Within DD-PBE0 on HSE06 geometries, Pt on Ti's site in tetragonal SrTiO3 (I4/mcm) (charge +1, spin 1/2, about C1 symmetry, nucleus: Pt with 6 O at 1.93 to 1.99 Å, part of the defect and with the most spin) (remark: transition-metal guests' couplings missed their lab check; much of the isotropic part may be the PAW potential's error; some of the distortion may be the host's own; the orbital term is left out, and may be large) is found to have an isotropic hyperfine interaction a$_{iso}$ with platinum-195 of -600 MHz.